{"compound": "gas-phase reaction ZrMe3 → ZrMe2 + Me", "method": "a collision-limit estimate on PBE0-D3(BJ)", "remark": "not checked against measurements; a ground state's spin is unsure", "log10 of an upper bound on the high-pressure rate constant in s⁻¹ (200 °C)": -17.1, "log10 of an upper bound on the high-pressure rate constant in s⁻¹ (300 °C)": -11.1, "log10 of an upper bound on the high-pressure rate constant in s⁻¹ (400 °C)": -7.0}
{"compound": "gas-phase reaction BiMe2I → BiMe2 + I", "method": "a collision-limit estimate on r2SCAN-D4//PBE0-D3(BJ)", "remark": "not checked against measurements", "log10 of an upper bound on the high-pressure rate constant in s⁻¹ (200 °C)": -8.2, "log10 of an upper bound on the high-pressure rate constant in s⁻¹ (300 °C)": -4.0, "log10 of an upper bound on the high-pressure rate constant in s⁻¹ (400 °C)": -1.0}
{"compound": "the gas-phase reaction ZnMe(OEt) → ZnMe + OEt", "method": "a collision-limit estimate on ωB97M-V//PBE0-D3(BJ)", "remark": "not checked against measurements; unsure, as CCSD(T) disagrees", "log10 of an upper bound on the high-pressure rate constant in s⁻¹ (200 °C)": -21.5, "log10 of an upper bound on the high-pressure rate constant in s⁻¹ (300 °C)": -14.6, "log10 of an upper bound on the high-pressure rate constant in s⁻¹ (400 °C)": -9.7}
{"compound": "the gas-phase reaction Si(GeH3)Cl3 → SiCl3 + GeH3", "method": "a collision-limit estimate on PBE0-D3(BJ)", "remark": "not checked against measurements", "log10 of an upper bound on the high-pressure rate constant in s⁻¹ (200 °C)": -14.5, "log10 of an upper bound on the high-pressure rate constant in s⁻¹ (300 °C)": -8.8, "log10 of an upper bound on the high-pressure rate constant in s⁻¹ (400 °C)": -4.7}